formula	symmetry	system	functional	remark	result
wurtzite AlN	P63mc	Zn on Al's site, charge -1	PBEsol	-	on-site force constant of Zn along the softest direction 11.0 eV/Å²; on-site force constant of Zn along the intermediate principal axis 11.5 eV/Å²; on-site force constant of Zn along the stiffest direction 11.5 eV/Å²
3C-CSi	-	substitutional Zn impurity at the C site, q = +4, off-site relaxation to a geometry resembling Zn_i + neighboring vacancy	HSE06	from a small supercell, whose images affect the defect strongly	on-site force constant of Zn along the softest direction 7.8 eV/Å²; on-site force constant of Zn along the intermediate principal axis 14.9 eV/Å²; on-site force constant of Zn along the stiffest direction 14.9 eV/Å²
α-BeO	-	substitutional Zn impurity at the Be site, charge state -2	PBEsol	-	on-site force constant of Zn along the softest direction 10.1 eV/Å²; on-site force constant of Zn along the intermediate principal axis 10.5 eV/Å²; on-site force constant of Zn along the stiffest direction 17.6 eV/Å²
diamond-cubic Ge	-	Zn at a substitutional site, charge state -2	HSE06	-	diagonal element of the isotropic on-site force-constant matrix of Zn 8.7 eV/Å²
zinc-blende AlAs	F-43m	Zn on Al's site, charge -1	PBEsol	-	diagonal element of the isotropic on-site force-constant matrix of Zn 6.7 eV/Å²
c-Si	-	interstitial Zn atom, uncharged	HSE06	from a small supercell, whose images affect the defect strongly	diagonal element of the isotropic on-site force-constant matrix of Zn 6.3 eV/Å²
BN	F-43m	Zn on B's site, charge -1	r2SCAN	-	diagonal element of the isotropic on-site force-constant matrix of Zn 30.1 eV/Å²
bixbyite In2O3	Ia-3, no. 206	substitutional Zn impurity at the In site, In position of site symmetry C2, defect charge -1	r2SCAN	-	on-site force constant of Zn along the softest direction 4.8 eV/Å²; on-site force constant of Zn along the intermediate principal axis 7.3 eV/Å²; on-site force constant of Zn along the stiffest direction 8.2 eV/Å²
beta-N4Si3	-	interstitial Zn atom, charge state +2	HSE06	rough, as an atom is too loosely held to be harmonic	on-site force constant of Zn along the softest direction 1.4 eV/Å²; on-site force constant of Zn along the intermediate principal axis 7.7 eV/Å²; on-site force constant of Zn along the stiffest direction 7.7 eV/Å²
zinc-blende GeSi	-	substitutional Zn impurity at the Ge site, ordered model, q = -2	r2SCAN	-	diagonal element of the isotropic on-site force-constant matrix of Zn 9.6 eV/Å²
zinc-blende GaSb	-	substitutional Zn impurity at the Ga site, charge state -1	HSE06	-	diagonal element of the isotropic on-site force-constant matrix of Zn 6.3 eV/Å²
cubic diamond (C)	-	Zn at a substitutional site, q = +1, 3 unpaired spins	r2SCAN	-	diagonal element of the isotropic on-site force-constant matrix of Zn 29.8 eV/Å²